gas-phase ion-pair formation e⁻ + SiI(NMe2)3 → SiI(NMe2)2⁺ + NMe2⁻ + e⁻
functional: B2GP-PLYP-D3(BJ)//ωB97X-D3(BJ)
remark: not checked against measurements
thermochemical threshold energy at 0 K: 9.30 eV

the gas-phase dissociative ionization e⁻ + CuCl → Cu + Cl⁺ + 2 e⁻
functional: r2SCAN-D4//ωB97X-D3(BJ)
remark: not checked against measurements
thermochemical threshold energy at 0 K: 16.79 eV